formula & space group & method & result \\
\hline
CaReF$_6$ & R-3m, rhombohedral & DFT (r2SCAN) & volume 12.6 Å³/atom \\
CaCoNiGe$_2$ & I-4m2, tetragonal & DFT (r2SCAN) & density of states within about 0.2 eV of the Fermi level 0.442 states/eV per atom; spin polarisation near the Fermi level 16.35 %; shear modulus (Hill average) 56.96 GPa; Young's modulus (Hill average) 142.6 GPa; elastic constant C11 184.9 GPa; elastic constant C12 35.34 GPa \\